Task: estimate the DD-PBE0 on HSE06 geometries result for a substitutional Pt impurity at the Zn site in wurtzite ZnO (P6<sub>3</sub>mc, #186) (charge +1, spin 1/2, about Cs symmetry, nucleus: Pt with 5 O at 2.03 to 2.21 Å, part of the defect and with the most spin) (remark: transition-metal guests' couplings missed their lab check; the orbital term is left out, and may be large).
Answer: axial component (A<sub>∥</sub> − A<sub>iso</sub>)/2 of the ¹⁹⁵Pt hyperfine tensor 235 MHz